Simulation summary

Si (elemental silicon) in #96; LAK; net moment: 0.00 μB/atom
vesignieite (BaCu3V2O10H2) in #12; DFT (r2SCAN); net moment: 0.00 μB/atom
AlGaSc2 in #225; DFT (r2SCAN); net moment: 0.00 μB/atom
GaPtRh2 in #140; DFT (r2SCAN); net moment: 0.00 μB/atom
Co3LiS8 in #148; DFT (r2SCAN); net moment: 0.17 μB/atom
Co2Ba2O5 in #139; DFT (r2SCAN); net moment: 0.00 μB/atom
Sn4CoMn in #97; DFT (r2SCAN); net moment: 0.00 μB/atom
FeLiPO5 in #12; r2SCAN+U; net moment: 0.00 μB/atom
OsLuB2 in #62; DFT (r2SCAN); net moment: 0.00 μB/atom
K3U4O12 in P4/nmm; r2SCAN+U (remark: the magnetic order is undecided); net moment: 0.05 μB/atom
defect chalcopyrite Al2HgTe4; r2SCAN+rVV10; net moment: 0.00 μB/atom
ZnRu2Mn6 in #139; DFT (r2SCAN); net moment: 0.00 μB/atom
Nb3O2 in #123; DFT (r2SCAN); net moment: 0.00 μB/atom
RbPd2Tl in R-3m; DFT (r2SCAN); net moment: 0.00 μB/atom
V2TiMgN4 in #51; DFT (r2SCAN); net moment: 0.00 μB/atom
Ba2Fe2O5 (dibarium ferrite) in #139; r2SCAN+rVV10; net moment: 1.11 μB/atom
SBr2·H2O in #4; r2SCAN+D4; net moment: 0.00 μB/atom
LiAuCl2 in P42/mcm; r2SCAN+rVV10; net moment: 0.00 μB/atom
CsCl-type TcTi; DFT (r2SCAN); net moment: 0.00 μB/atom
Pt5YbP in #123; DFT (r2SCAN); net moment: 0.09 μB/atom
ZrCuCsTe3 in #11; r2SCAN+rVV10; net moment: 0.00 μB/atom
Ba4Bi2O in I4/mmm; hybrid DFT (HSE06); net moment: 0.00 μB/atom
SnW4Ta5 in #166; DFT (r2SCAN); net moment: 0.00 μB/atom
cubic Mn7NaO12; r2SCAN+U; net moment: 1.30 μB/atom
Ti2Th3N6 in #139; DFT (r2SCAN); net moment: 0.00 μB/atom
Cr5ZnS8 in #119; DFT (r2SCAN); net moment: 1.14 μB/atom
RbBaMg3As3 in P4/nmm; r2SCAN+rVV10; net moment: 0.00 μB/atom
Li2TiO3 (lithium metatitanate) in #36; r2SCAN+U; net moment: 0.00 μB/atom
Bi2Pd in #64; DFT (r2SCAN); net moment: 0.00 μB/atom
NaMnF3 in Imma; DFT (r2SCAN); net moment: 0.00 μB/atom
DyCsS2 in #194; r2SCAN+rVV10 (remark: 4f moments left out); net moment: 0.00 μB/atom
CrB3S6 in #148; DFT (r2SCAN); net moment: 0.00 μB/atom